{"formula": "hexagonal V2AlC", "sg": "P63/mmc, no. 194", "case": "N_i migration, in the fastest direction, within the (001) plane, under 1 bar each of NH3 and H2, as if the solution stayed dilute and no compound formed", "xc": "r²SCAN + harmonic transition-state theory", "remark": "not checked against measurements; one saddle of the network is mostly a move of host atoms, with an assumed prefactor; beyond the dilute limit, so only a formal value", "log10 permeability in atoms/(m·s) at 100 °C": -2.4, "log10 permeability in atoms/(m·s) at 400 °C": 9.2, "log10 permeability in atoms/(m·s) at 800 °C": 14.7}